crystal, symmetry, system, method, result
ordered In₂Se₀.₇₅S₀.₂₅, Cm, -, r2SCAN meta-GGA, electronic density of states near the Fermi level (within about 0.4 eV) 0.242 states/eV per atom; highest Γ-point phonon frequency of the simulation cell 161.8 cm^-1; mixing enthalpy with respect to Cmcm In₂Se and Cmcm In₂S 2.585 meV atom⁻¹
AlPtTi, P6₃/mmc, "neutral aluminum-on-titanium antisite defect, supercell of 36 atoms", WC, electronic density of states near the Fermi level (within about 0.4 eV) 0.724 states/eV per atom
RuY₈, P6̄2m, -, r2SCAN+SOC, electronic density of states near the Fermi level (within about 0.4 eV) 1.214 states/eV per atom
Y₂Mg₆Ca, P3̄1m, "neutral magnesium interstitial, supercell of 54 atoms", r2SCAN meta-GGA, electronic density of states near the Fermi level (within about 0.4 eV) 0.783 states/eV per atom
Pd₂Pt₆Ca₂P, Cm, "gallium substitutional on platinum (8-fold site), sublattice concentration 1/18", HSE12s, electronic density of states near the Fermi level (within about 0.4 eV) 0.333 states/eV per atom
Zr3PtNiAuZn3, P3, "neutral Au-on-Zn antisite, 27-atom cell", HSE06 hybrid DFT, electronic density of states near the Fermi level (within about 0.4 eV) 0.493 states/eV per atom
1T-TiSe₂, -, -, rMS-RPBEl, electronic density of states near the Fermi level (within about 0.4 eV) 0.301 states/eV per atom
HfGe₂, C2/c, "gallium substitutional on germanium (6-fold site), sublattice concentration 1/20", DFT (PBEsol), electronic density of states near the Fermi level (within about 0.4 eV) 0.261 states/eV per atom
CoPtNi2Si2, P4mm, -, HSE06 hybrid DFT, electronic density of states near the Fermi level (within about 0.4 eV) 0.384 states/eV per atom
Pd₆ZrSi₄, P6̄m2, "platinum substitutional on palladium (11-fold site), sublattice concentration 1/36", DFT (PBEsol), electronic density of states near the Fermi level (within about 0.4 eV) 0.395 states/eV per atom
Zr2CN, P3m1, "neutral C vacancy (site 3 of 3), 36-atom cell", DFT-LDA, electronic density of states near the Fermi level (within about 0.4 eV) 0.276 states/eV per atom
Sn₃PdSr₂, Fmmm, -, HSE12, electronic density of states near the Fermi level (within about 0.4 eV) 0.351 states/eV per atom
CuNiV₂, P4/mmm, -, DFT (PBEsol), electronic density of states near the Fermi level (within about 0.4 eV) 1.025 states/eV per atom
LaAu10Ag2, P-1, -, HSE06 hybrid DFT, electronic density of states near the Fermi level (within about 0.4 eV) 0.254 states/eV per atom
RhBa₆Sb₂, P31m, "neutral vacancy on the barium sublattice (12-fold site), supercell of 27 atoms", vdW-DF3-opt1, electronic density of states near the Fermi level (within about 0.4 eV) 0.768 states/eV per atom
TlSe-type In₀.₅Ga₀.₅Se, -, "mercury substitutional on gallium, sublattice concentration 1/8", WC, electronic density of states near the Fermi level (within about 0.4 eV) 0.228 states/eV per atom